At the DFT (PBEsol) level, Au₂CaSrZn in Imm2 (-1% strain applied along the [001] axis) (remark: without LO-TO splitting) shows a maximum zone-center phonon frequency (no LO-TO splitting) of 168 1/cm.

At the WC level, CN₃Ti₃W in P4/mmm shows a calculated band-gap energy of 0.00 eV.

At the TM level, cubic dicalcium stannide (-1% strain applied along the [001] axis) shows a cell volume per atom of 34.9 A^3/atom.

At the MACE-MPA-0 (machine-learned potential) level, CSi₇Sn₂ in R3m (biaxially strained by +1.5% in the (0001) plane, cell otherwise fixed) shows a softest optical mode frequency at q = 0 (negative if unstable) of 47.76 1/cm.

At the HISS level, Mo2CoB2 in Immm shows an average DOS within approximately ±0.2 eV of the Fermi level of 0.383 states/eV per atom.

At the r²SCAN+rVV10 level, Ge₂PbSnTe₆ in P312 shows a unit-cell parameter a of 7.232 Å, a cell parameter along the c axis of 7.369 Å, a crystal density of 6.153 g/cm³, a nearest-neighbor distance averaged over all atoms of 2.659 Å, a shortest Te–neighbor distance in the first coordination shell of 2.582 Å and a longest Te–X distance (X = first-shell neighbor) of 2.582 Å.

At the PET-OMAD-S (machine-learned potential) level, Li₄Sb₂Sr in R3̄m shows a VRH shear modulus G of 23.13 GPa, an aggregate Young's modulus Y (VRH) of 55.24 GPa, a C11 of 75.24 GPa, a C12 of 12.87 GPa, a C13 of 9.17 GPa and a C33 of 60.09 GPa.

According to vdW-DF-cx, CuPSnTe in R3m (fixed CuSnAsTe cell) has a calculated band-gap energy of 0.00 eV.

According to r2SCAN meta-GGA, H₄S₂SeTeY₄ in C2/m has a static dielectric constant ε0 of 16.1.

According to r²SCAN+rVV10+SOC, AgCl₆CsFrSc in F4̄3m has a cell volume per atom of 28.2 A^3/atom.

According to DFT (PBEsol), As₂O₈SrZr in C2/m (at 12 GPa) (remark: without LO-TO splitting) has a maximum zone-center phonon frequency (no LO-TO splitting) of 935 1/cm.

According to DFT (PBEsol), Ga (elemental gallium) in P1̄ has a cell parameter along the c axis of 5.317 Å, a crystal density of 6.468 g/cm³ and a nearest-neighbor distance averaged over all atoms of 2.672 Å. Measurements on Ga (orthorhombic, Cmce) find a density of 5.907 g/cm³ (293 K).